a learned potential, quasi-harmonic to first order, on a structure that the potential relaxed and DFT didn't predicts that ZnIn$_{5}$O$_{8}$ (F-43m, No. 216) has an axial thermal expansivity (1/c)(dc/dT) at 300 K from an ML potential of 6.4 ppm/K.

r²SCAN's bands fitted to HSE06's (with spin-orbit coupling) predicts that Cd$_{2}$ZnTe$_{3}$ (Cc, No. 9) has a bandgap of the input band structure (HSE06 with SOC) of 1.47 eV.

the Bethe-Salpeter equation (on r²SCAN's bands, from G0W0's gap) predicts that Sr$_{2}$TaN$_{3}$ (C2/c, No. 15) has a calculated excitation energy of the lowest bright exciton (using the G0W0 quasiparticle gap) of 3.50 eV.

r2SCAN meta-GGA gives CdSnO3 (Pnma) an a-axis lattice thermal conductivity at 300 K (r2SCAN, phonon BTE) of 3.95 W/(m·K), a lattice thermal cond. κ$_{latt}$ ∥ b (T = 300 K, r2SCAN, Boltzmann eq.) of 4.40 W/(m·K), a c-axis κ$_{lat}$ at 300 K from first-principles Boltzmann transport (r²SCAN) of 3.83 W/(m·K), a Λ$_{50}$ at 300 K (phonon BTE, r2SCAN) of 32.4 nm, an isotope-pure κ$_{ph}$ at T = 300 K, averaged over directions (BTE, r2SCAN) of 4.10 W/(m·K) and a τ$_{4ph}$⁻¹/τ$_{tot}$⁻¹ for heat-carrying modes (r2SCAN-BTE, T = 300 K) of 24.7 %.